When a nanosheet of CrMoO$_6$ (in-plane ε$_{xx}$ = ε$_{yy}$ = -0.5%) is calculated with PET-OMAD-S (machine-learned potential), the energy relative to the unstrained cell is 0.228 meV/atom and the mean in-plane stress, positive in tension is -0.429 N/m.

We ran CHGNet 0.3.0+D3(BJ) (machine-learned potential) on Zr$_{11}$VO$_{24}$ (#25) (+2% isotropic strain within the (001) plane) and found that its energy relative to the unstrained cell is 11.33 meV/atom and its mean in-plane stress, positive in tension is 7.695 GPa.

When Nb$_3$Mo$_3$CuAl (#146) (+2.4% [11$\bar{2}$0]/[0001] shear strain) is calculated with MACE-MPA-0 (machine-learned potential), the energy relative to the unstrained cell is 3.248 meV/atom and the shear stress is 2.689 GPa.

When ZrGa2-type TiAl$_2$ (-1.5% isotropic strain within the (001) plane) is calculated with EAM (force field), the energy relative to the unstrained cell is 1.891 meV/atom and the mean in-plane stress, positive in tension is -1.228 GPa.

When Ti$_3$VO$_6$ (#6) (+2% strain along [010], no Poisson relaxation) is calculated with PET-OMat-S (machine-learned potential) (remark: doubtful: it relaxed to a cell whose proportions differ from the given one's by over 8%), the energy relative to the unstrained cell is 3.294 meV/atom and the uniaxial stress, positive in tension is 4.612 GPa.

We ran EAM (force field) on Fe$_5$Co$_4$Pd (#123) ((001) in-plane biaxial strain of +2%, no out-of-plane cell relaxation) (remark: doubtful: it relaxed to a cell whose proportions differ from the given one's by over 8%) and found that its energy relative to the unstrained cell is 10.90 meV/atom and its mean in-plane stress, positive in tension is 7.143 GPa.

When ScSbSeTe$_2$ (#11) (-1.5% isotropic strain within the (001) plane) is calculated with PET-OMAD-S+D3(BJ) (machine-learned potential), the energy relative to the unstrained cell is 2.735 meV/atom and the mean in-plane stress, positive in tension is -1.104 GPa.

When MnZn (#221) ((110) in-plane biaxial strain of +2%, no out-of-plane cell relaxation) is calculated with PET-OMat-S (machine-learned potential), the energy relative to the unstrained cell is 6.724 meV/atom and the mean in-plane stress, positive in tension is 3.692 GPa.

When CaHfTa$_2$O$_8$ (#3) (-2.4% strain applied along the [001] axis) is calculated with optB88-vdW, the energy relative to the unstrained cell is 4.311 meV/atom and the uniaxial stress, positive in tension is -4.576 GPa.

When GeSi$_{13}$ (#160) (-3% strain along [1$\bar{1}$00], no Poisson relaxation) is calculated with MACE-MPA-0 (machine-learned potential), the energy relative to the unstrained cell is 9.532 meV/atom and the uniaxial stress, positive in tension is -5.048 GPa.

We ran DFT-LDA on layered α-LiAlO$_2$ (+1% isotropic strain within the (11$\bar{2}$0) plane) and found that its energy relative to the unstrained cell is 1.526 meV/atom and its mean in-plane stress, positive in tension is 3.605 GPa.

We ran DFT (PBE) on LiAgGeO$_3$ (#25) (-0.5% strain applied along the [001] axis) and found that its energy relative to the unstrained cell is 0.041 meV/atom and its uniaxial stress, positive in tension is -0.123 GPa.

When FeCoB2 (Pmc21) (-2.4% biaxial strain in the (001) plane) is calculated with PET-OMat-S (machine-learned potential), the energy relative to the unstrained cell is 13.64 meV/atom and the mean in-plane stress, positive in tension is -11.80 GPa.

When Si5GeN8 (Cc) (+2% biaxial strain in the (001) plane, other dimensions held) is calculated with r2SCAN meta-GGA (remark: doubtful), the energy relative to the unstrained cell is 13.79 meV/atom.

When NaNbS$_2$ (#194) (-3% isotropic strain within the (11$\bar{2}$0) plane) is calculated with DFT (PBEsol), the energy relative to the unstrained cell is 17.87 meV/atom and the mean in-plane stress, positive in tension is -5.569 GPa.

We ran MACE-MPA-0 (machine-learned potential) on MnFeNi (Imm2) (+2.4% biaxial strain in the (001) plane, other dimensions held) and found that its energy relative to the unstrained cell is 11.97 meV/atom and its mean in-plane stress, positive in tension is 6.688 GPa.